Calculated properties

one-shot HSE06 on r2SCAN+rVV10 orbitals and geometries gives a free-standing (011) film of 8 cation layers cut from polar orthorhombic (Pca21) Hf0.5Zr0.5O2 (polar axis c, Hf and Zr in alternate planes, with 1 × (F⁻ added on the positive face and O replaced by F on the negative face) per 37 Å² cell) (remark: not checked against measurements) a surface energy per unit area (mean of both faces, relative to the crystal and free HF and H2O at 0 K) of 0.9 J/m2, a formation energy relative to bulk monoclinic P21/c and gas-phase HF and H2O at 0 K of 316.6 meV per cation and a bulk energy of the parent phase with respect to monoclinic P21/c bulk of 66.1 meV per cation.
r2SCAN+rVV10 predicts that a freestanding (010)-oriented monoclinic ZrO2 (P21/c) thin film with a thickness of 6 cation layers (with 1 adsorbed HCl per face in a 27 Å² surface unit cell) (remark: not checked against measurements) has a surface energy per unit area (mean of both faces, relative to the crystal and free HCl at 0 K) of 0.8 J/m2, an energy measured from the monoclinic (P21/c) bulk and a reservoir of free HCl at 0 K of 229.4 meV per cation and a reaction energy per HCl taken up by the bare film (negative if exothermic) of -1.303 eV.
one-shot HSE06 on r2SCAN+rVV10 orbitals and geometries gives an unsupported 3-cation-layer slab model of the brookite TiO2 (010) surface (bare slab, Miller indices for a 9.2 × 5.4 × 5.1 Å cell) (remark: not checked against measurements) a surface energy per unit area (mean of both faces) of 0.9 J/m2.
LDA on r2SCAN+rVV10 geometries predicts that a freestanding (111)-oriented HfO2 thin film 3 cation layers thick, cut from the ferroelectric orthorhombic Pca2_1 phase (polar c axis, OH⁻ groups added to the positive face and H⁺ ions to the negative face, 1 of each per 45 Å² surface cell) (remark: not checked against measurements) has a surface energy per unit area (mean of both faces, relative to the crystal and free H2O at 0 K) of 1.2 J/m2, an energy measured from the monoclinic (P21/c) bulk and a reservoir of free H2O at 0 K of 597.5 meV per cation, a bulk energy of the parent phase with respect to monoclinic P21/c bulk of 48.6 meV per cation and an adsorption energy ΔE_ads of H2O on the bare slab, normalized per pair of surface charges added (negative if stabilizing) of -2.318 eV.
RPBE//rev-vdW-DF2 predicts that the (111) face of titanium monosilicide (space group Pnma, orthorhombic) (outer planes as cut: Si/Ti/Ti/Si at depths of 0.0/0.3/0.5/0.8 Å, axes: 6.5 × 3.6 × 5.0 Å) (remark: not checked against measurements) has a surface energy per unit area of 2.0 J/m2.
DFT-PBEsol gives the (2 1 -3) free surface of tungsten disilicide (C11b structure, unreconstructed, vicinal to (110)) (remark: not checked against measurements) a surface energy per unit area of 2.8 J/m2.